| crystal | space group | theory | result | measured |
|---|---|---|---|---|
| SiC | P21, #4 | r²SCAN | mass density 3.19 g/cm³; decomposition energy (negative if stable) 39 meV atom⁻¹; cohesive energy of the solid 6.40 eV per atom | SiC (hexagonal, P63mc): density 3.21 g/cm³ (293 K); SiC (phase not stated): cohesive energy 6.4 eV per atom |
| TlAlO2 | R-3m, #166 | r²SCAN | mass density 8.73 g/cm³; decomposition energy (negative if stable) 229 meV atom⁻¹; cohesive energy of the solid 4.94 eV per atom; DOS at the Fermi level 0.09 per eV per atom | - |